Calculated properties

Calculations on the 60 Zn atoms in amorphous Ga-Zn-O with Ga:Zn = 1:5 (quenched, defect-free, sample ID 7) with DFT-r2SCAN (remark: not checked against measurements; a learned potential made the glass) yield a mean Zn 1s core-level binding-energy shift in the initial-state approximation for the 53 sites bonded to 4 O, with respect to the mean of all Zn sites of -0.01 eV and a mean Zn 1s core-level binding-energy shift in the initial-state approximation for the 5 sites bonded to 5 O, with respect to the mean of all Zn sites of -0.17 eV.